Computed values

We ran r2SCAN+rVV10 on GaN (wurtzite), Sc content 16.7% of cation sites ((0001) layer biaxially strained by +2%, one Ga40Sc8N48 quasirandom cell, no configurational averaging) and found that its effective coordination number of gallium is 4.0, its average bond length of Ga is 1.969 Å, its effective coordination number of scandium is 4.0, its average bond length of Sc is 2.090 Å, its effective coordination number of nitrogen is 3.9 and its average bond length of N is 1.984 Å.